Simulation summary

amorphous SiO2 with a surface OH concentration of 4.1 × 10¹⁴ cm⁻², etch step (*O)3Si(OH) + HF(g) + NH3(g) → (*O)2SiF(OH) + *OH + NH3(g) (HF breaking the Si-O back bond, with NH3 as the proton's relay), initial d(Si–O) = 1.59, 1.61, 1.64, 1.65 Å at one Si site, 1.45 nm² supercell by transition-state theory on RPBE//r²SCAN+rVV10 (remark: r2SCAN+rVV10 missed its lab check on barriers; one patch of a glass that a learned potential made; one site of one small amorphous model; the surface is metastable, as it has a lower form) -> log10 of the surface reaction rate constant in s⁻¹ at 25 °C, from the adsorbed state -6.2, log10 of the surface reaction rate constant in s⁻¹ at 250 °C, from the adsorbed state 1.8, log10 of the surface reaction rate constant in s⁻¹ at 600 °C, from the adsorbed state 6.0
regular Si-Si bond with added F near the interface of SiO2 on Si0.75Ge0.25(001) strained to Si, distance from interface 1 into the Si0.75Ge0.25: 1.6 Å by HSE (remark: one site in one model; its depth differs with its charge; not checked against measurements) -> binding energy (bound if positive) versus interstitial F at a depth of 8.4 Å in Si0.75Ge0.25, Fermi energy at the CBM of Si0.75Ge0.25 1.12 eV
Ir(MeCp) adsorbed on Ir(100) by rev-vdW-DF2 -> net QTAIM charge on the adsorbate 0.30 e, ΔΦ (after minus before adsorption) at one adsorbate per 1.19 nm² -1.24 eV, wavenumber of the stiffest harmonic adsorbate mode 3157 cm⁻¹
polar o-phase (Pca21) ZrO2 (100) film with 6 layers of metal ions and vacuum on both sides, polar axis c, 1×2 cell, bare, doped with 1 Y for Zr and 1 interstitial H per 51 Å² cell, dopants in the middle layers by one-shot HSE06 on r²SCAN+rVV10 orbitals and geometries (remark: not checked against measurements; the doped film is only metastable) -> ΔE_sol for host + bixbyite Y2O3 + H2O → doped host + monoclinic ZrO2 0.384 eV per Y
amorphous phase of HfAl2O5, reaction Hf-O + H2 → Hf-H + H-O of one molecule with one Hf-O bond, at one representative 2 Å Hf–O bond, attacked Hf coordinated by 7 O, leaving O by 1 Al and 2 Hf at 103° and 121° to that bond by PBE0-D3(BJ) on r²SCAN+rVV10 geometries (remark: not checked against measurements; a learned potential made the glass; the search is unsure in glasses with a metal) -> initial-state energy (molecule next to the bond) referenced to the free gas and the bare glass 0.64 eV
reaction Al(CH3)* → Al* + CH3* on Al/Rh-terminated RhAl(110) precovered with 15.8 Al per nm², in-plane cell area 1.01 nm² by RPBE//rev-vdW-DF2 -> coverage-induced shift of the transition-state energy from its clean-surface value, both relative to the gas phase 0.41 eV
ordered Mg0.125Zn0.875Se (F-43m, no. 216), Hf_Mg, alloy with ordered site occupancies by HSE -> zero-phonon line for hole capture in charge state +1 1.82 eV, relaxation energy for hole capture in charge state +1 0.30 eV, average phonon energy ⟨ħω⟩ for hole trapping at a defect of charge +1 25 meV, lower bound to the Huang-Rhys S factor for hole capture at a centre in charge state +1 11.9, classical barrier ΔE_b for non-radiative hole capture in the +1 charge state 1.91 eV, emission maximum assuming radiative hole capture by a center of charge +1 1.52 eV
reduced-density amorphous InGaZnO4 (ρ = 5.53 g cm⁻³), mean spectrum of 8 random O atoms, quenched structure 5, no defects, broadening of 1 eV, energy axis shifted so the ZnO peak matches experiment by r²SCAN with a full core hole (remark: such values missed their lab check; a learned potential made the glass) -> oxygen K-edge photoabsorption onset (defined by σ reaching 0.25 Mb) 532.08 eV, O K-edge absorption centroid position in the 528–548 eV window 538.62 eV, position of the only O K-edge absorption peak 534.3 eV
amorphous In-Zn oxide (In:Zn = 1:2), Zn atom (bonded to 4 O; 3.62 Å from the defect) at an O vacancy holding two H (charge +2; as one H on metal and a hydroxyl; the missing O was bonded to 1 In and 3 Zn; nearest metals Zn at 1.9 Å, Zn at 2.0 Å, In at 2.2 Å, Zn at 2.2 Å and Zn at 2.8 Å) by r²SCAN (remark: such values missed their lab check; a learned potential made the glass) -> C_Q (e²qQ/h) of ⁶⁷Zn -9.6 MHz, EFG asymmetry parameter η 0.37
the reaction Ta(CH3O)5(NH2)* → Ta(CH3O)5* + NH2* on N-terminated ε-TaN(10-11) by rev-vdW-DF2 (remark: this method puts whole depositions too far uphill) -> ΔE of reaction with adsorbates at infinite separation -2.05 eV
amorphous InGaZnO_x (In/Ga/Zn molar ratio 1/3/2), O atom (bonded to 2 Ga and 1 Zn; 3.55 Å from the defect) at interstitial H (charge +1; as a hydroxyl; nearest metals Ga at 2.3 Å, Zn at 2.4 Å, Zn at 2.5 Å, Zn at 2.7 Å and Ga at 2.9 Å) by HSE06 on r²SCAN geometries (remark: such values missed their lab check; a learned potential made the glass; includes a lasting rearrangement of the glass) -> ¹⁷O quadrupole coupling C_Q (eQV_zz/h) 5.95 MHz
baddeleyite-type HfO2, Si_Hf–Sn_Hf pair, q = -1, S = 1/2, approximately C1 symmetry by r²SCAN on HSE06 geometries (remark: this charge is never the stable one) -> total hafnium spin population 0.06 electrons, total oxygen spin population 0.53 electrons, total silicon spin population 0.01 electrons, total tin spin population 0.40 electrons
Ge–Si bond oxidation in Ge(SiH3)(OH)2-SiH3 (SiGe cluster model) by aqueous H2O2, explicit solvation by 6 extra waters, 1 molar etchant, oxidation in more than one elementary step by ωB97M-V/SMD//B3LYP-D4 (remark: this method missed its lab check) -> electronic energy of the fourth transition state relative to the separated reactants (Ge-O forms, O-O breaks and 2 H transfers) 17.8 kJ/mol
non-crystalline In-Ga oxide of metal composition In:Ga = 3:1, O atom (bonded to 4 In; 3.94 Å from the defect) at an O vacancy holding two H (charge +2; as one H on metal and a hydroxyl; the missing O was bonded to 3 In and 1 Ga; nearest metals Ga at 2.0 Å, In at 2.1 Å, In at 2.2 Å, In at 2.4 Å and In at 3.6 Å) by HSE06 on r²SCAN geometries (remark: such values missed their lab check; a learned potential made the glass) -> ¹⁷O quadrupole coupling C_Q (eQV_zz/h) 3.23 MHz
pristine Ta(110), ordered monolayer of the carboxylic acid C13H10O2 (R-COOH → RCOO* + ½ H2, R = biphenyl-4-yl), molecules packed at 4.35 per nm², 2 to a cell by BEEF-vdW on rev-vdW-DF2 geometries (remark: not checked against measurements; a carboxylate has bent over, and binds through its carbon too) -> ΔE_rxn per molecule (vs uncoated surface + gas, negative if favourable) -3.23 eV
non-crystalline Ga-Zn oxide of metal composition Ga:Zn = 1:2, Zn atom (bonded to 4 O at 1.85 to 2.09 Å), quenched, defect-free, sample ID 5 by r²SCAN with semicore states (remark: such values missed their lab check; a learned potential made the glass) -> C_Q (e²qQ/h) of ⁶⁷Zn 27.9 MHz
one Ar atom on free-standing monolayer 1H-WSe2 with two Se vacancies, one in each face and as close as they can be, at the transition state for passing through by HSE06-D3(BJ) on r²SCAN+rVV10 geometries (remark: bonds of the sheet break open; new bonds form within the sheet) -> magnitude of the largest atomic moment opposing the main one, in its PAW sphere 0.56 μ_B, m_max in the PAW sphere 0.57 μ_B, calculated E_gap(Γ) for a sheet supercell of 79 atoms 0.96 eV
gas-phase reaction Hf(iBu)(OMe)3 → Hf(OMe)3 + iBu by a collision-limit estimate on PBE0-D3(BJ) (remark: not checked against measurements) -> log₁₀ of the upper-bound high-pressure-limit rate coefficient in s⁻¹ at 200 °C -11.6, log₁₀ of the upper-bound high-pressure-limit rate coefficient in s⁻¹ at 300 °C -5.9, log₁₀ of the upper-bound high-pressure-limit rate coefficient in s⁻¹ at 400 °C -1.9
non-crystalline Ga-Zn oxide of metal composition Ga:Zn = 2:1, O atom (bonded to 3 Ga; 3.96 Å from the defect) at an O vacancy with one H 3.4 Å away (charge +1; as H on metal; the missing O was bonded to 2 Ga and 1 Zn; the metals nearest to the vacant site are Ga at 1.7 Å, Ga at 2.0 Å, Zn at 2.1 Å, Ga at 3.3 Å and Zn at 3.4 Å) by r²SCAN (remark: not checked against measurements; a learned potential made the glass; without the cell's charged background, about 0.2 eV higher per unit of positive charge; with the core hole its sign may differ) -> initial-state O 1s core-level binding energy shift relative to the O average in the defect-free film 0.61 eV, initial-state O 1s core-level binding energy shift relative to the same atom in the defect-free structure -0.13 eV
wet-chemical scission of the organosilicate low-k model compound Si(CH3)2(OH)–OSiH3 at its Si–O bond by HF combined with HCl in aqueous medium, with 3 extra waters treated explicitly, 1 mol L⁻¹ preassembled etchant, via an associative path other than the lowest path identified by ωB97M-V/SMD//B3LYP-D4 (remark: this method missed its lab check) -> overall free-energy barrier ΔG‡ (25 °C, largest climb from the reactants or any earlier minimum) 63.9 kJ/mol
AlN, Ca_Al–Li_Al pair, q = -2, S = 1/2, approximate Cs symmetry by r²SCAN on HSE06 geometries -> total aluminum spin population 0.00 electrons, total calcium spin population 0.04 electrons, total lithium spin population 0.00 electrons, total nitrogen spin population 0.96 electrons
amorphous phase of LaAlO3, one Ne atom, lowest-energy interstitial site of one cell, centre 2.5 Å from the nearest pristine host atom, shortest contact with the host Ne···O 2.64 Å, static configuration by r²SCAN+rVV10 (remark: a learned potential made the glass; a structure isn't fully relaxed; a lower site may be missing) -> Bader topological charge of Ne -0.05 e, largest single-atom displacement of the glass network 0.21 Å, strain energy E_strain of the host glass 0.07 eV
HfF4 surface with (-111) orientation, reaction Hf* + 4 F* + Si(CH3)3(OCH3)(g) → Hf vacancy + HfF3(OCH3)(g) + SiF(CH3)3(g) at a top Hf atom (originally bonded to 6 F), surface area of 1.78 nm² per cell by rev-vdW-DF2//r²SCAN+rVV10 (remark: r2SCAN+rVV10 missed its lab check on which materials etch) -> ΔE_rxn per atom removed (overall reaction) 2.18 eV
non-crystalline Ga-Zn oxide of metal composition Ga:Zn = 5:1, O atom (bonded to 3 Ga at 1.86 to 1.92 Å) (the higher in coupling of 2 such), quenched, defect-free, sample ID 3 by r²SCAN with semicore states (remark: such values missed their lab check; a learned potential made the glass) -> ¹⁷O quadrupole coupling C_Q (eQV_zz/h) 5.28 MHz